Simulation summary

Crystal & Space group & Case & Theory & Result \\
\hline
Cu$_{5}$Sc & F-43m, no. 216 & titanium-on-scandium substitution, substitution level 1/4 & DFT-PBEsol & DOS near E$_{F}$ (about ±0.4 eV) 0.529 states/eV per atom \\
BaMnP & P4/nmm & Se substituting for P, 1 in 8 & DFT-PBEsol & DOS near E$_{F}$ (about ±0.4 eV) 0.772 states/eV per atom; spin polarisation in the vicinity of the Fermi level -23.74 %; net μ$_{spin}$ per cell 11.89 μ_B; maximum spin magnetic moment on a single atom 1.569 μ_B \\
rutile-type ruthenium(IV) oxide & - & fluorine-on-oxygen substitution, substitution level 1/16 & TPSS & DOS near E$_{F}$ (about ±0.4 eV) 0.620 states/eV per atom \\
Pd$_{2}$Ta$_{3}$ & I4/mmm, no. 139 & - & r2SCAN-L & DOS near E$_{F}$ (about ±0.4 eV) 0.730 states/eV per atom \\
D022 NbPd3 & I4/mmm & - & r2SCAN+SOC & DOS near E$_{F}$ (about ±0.4 eV) 0.476 states/eV per atom \\
PdYZn$_{4}$ & F-43m, no. 216 & iron-on-palladium substitution, substitution level 1/4 & mTASK & DOS near E$_{F}$ (about ±0.4 eV) 0.347 states/eV per atom; spin polarisation in the vicinity of the Fermi level 2.79 %; net μ$_{spin}$ per cell 1.228 μ_B; maximum spin magnetic moment on a single atom 3.019 μ_B \\
Pt$_{5}$Zn$_{4}$Zr & P4/mmm, no. 123 & neutral zinc-site vacancy (site 1 of 2), supercell size: 40 atoms & DFT-r2SCAN & DOS near E$_{F}$ (about ±0.4 eV) 0.359 states/eV per atom \\
Ti2Ru2NiAl & P3m1 & neutral Al vacancy, 36-atom cell & DFT-r2SCAN & DOS near E$_{F}$ (about ±0.4 eV) 0.621 states/eV per atom \\
N$_{4}$Sc$_{3}$Zr & Pm-3m, no. 221 & neutral scandium-site vacancy, supercell size: 32 atoms & DFT-r2SCAN & DOS near E$_{F}$ (about ±0.4 eV) 0.079 states/eV per atom \\
Nb5Te4 & I4/m & La substituting for Nb (12-fold site), 1 in 15 & DFT-PBEsol & DOS near E$_{F}$ (about ±0.4 eV) 0.674 states/eV per atom \\
Pt7Cu2 & P-31m & neutral B interstitial, 27-atom cell & DFT-HSE06 & DOS near E$_{F}$ (about ±0.4 eV) 0.599 states/eV per atom \\
Hf$_{3}$N$_{6}$Ti$_{2}$Zr & P4/mmm, no. 123 & neutral zirconium-on-titanium antisite, supercell size: 48 atoms & DFT-HSE06 & DOS near E$_{F}$ (about ±0.4 eV) 0.317 states/eV per atom \\